First-principles data

a mean-field microkinetic model on r2SCAN+rVV10//rev-vdW-DF2 (worse than guessing on published processes) gives Ru(0001) surface under thermal ALD of Ru with [RuCl₂(CO)₃]2 and NH₃ supplied in turn (doses: 10 Pa for 2 s then 100 Pa for 10 s, with 5 s purges) (remark: this model missed its lab check; depends on steps whose barriers are unknown; the model has no sink for the precursor's carbon, so any that stays limits growth; unlimited, CVD-like growth from an endless supply of gas; the outcome rests on a by-product's vapour pressure, which is very unsure) a net Ru deposition per ALD cycle at 400 °C of 1.7 atoms/nm².